Q: What does HSE06+D3 give for C10H22 in P-1, #2?
A: The calculated band gap is 8.1 eV.

Task: estimate the BLYP result for TiPt2CoGe2 in P-6m2, #187 (pressurized to 9 GPa).
Answer: calculated band gap 0.0 eV